| crystal | space group | case | method | V/N [A^3/atom] |
|---|---|---|---|---|
| orthorhombic Sn₃CdO₄ | Amm2, orthorhombic | - | DFT-LDA | 16.4 |
| tetragonal Sn₂ZrSc₃ | P-4m2, tetragonal | - | PET-MAD-S 1.6 (machine-learned potential) | 24.1 |
| cubic Al₂CuPd | Fm-3m, cubic | - | r²SCAN | 13.6 |
| trigonal PtHfSSe₃ | P3m1, trigonal | +4.5% biaxial strain parallel to (0001) | rVV10 | 24.6 |
| rhombohedral Hf₃Ge₃N₈ | R-3m, rhombohedral | - | mBEEF | 11.5 |
| hexagonal Al₂GaLa₂Ge | P-6m2, hexagonal | +0.5% biaxial strain parallel to (0001) | r²SCAN | 24.3 |
| tetragonal NiTiZr₂ | P4/mmm, tetragonal | - | GGA-PBEsol | 17.6 |
| tetragonal HgCd₂MgSe₄ | I-42m, tetragonal | +2.4% biaxial strain parallel to (001) | OFR2 | 28.1 |